| crystal | space group | system | method | remark | result |
|---|---|---|---|---|---|
| ThOsSi3 | I4mm, tetragonal | - | DFT-r2SCAN | - | energy of formation -0.7 eV/atom |
| ZrTi3Fe4 | P4/mmm, tetragonal | neutral Zr-on-Fe antisite, 32-atom supercell | DFT-r2SCAN | doubtful: the result may have an error that comes from the set-up or the analysis | mean outward shift of the defect site's first shell of neighbours 0.068 Å |
| GdCd3 | P6_3/mmc, hexagonal | (0001) face, 7.4 Å slab | DFT-PBEsol | - | net moment 1.8 μB/atom |
| Ca4Pd3PtIn2 | P1 | - | DFT-PBEsol | - | bulk modulus 68 GPa |
| CuTeSe | P2_13, cubic | (001) face, 9.4 Å slab | optPBE-vdW | - | work function 5.2 eV |
| Ni6BSn2 | Fm-3m, cubic | (111) face, 4.3 Å slab | DFT-PBEsol | - | work function 4.8 eV |
| MgGaAlS3Se | Cm, monoclinic | - | rSCAN | doubtful: it includes the strain energy of another functional's geometry | energy of formation -1.2 eV/atom |
| BaSrAgSbO6 | I-4 | - | PBEsol+D3(BJ) | - | volume 14 Å³/atom |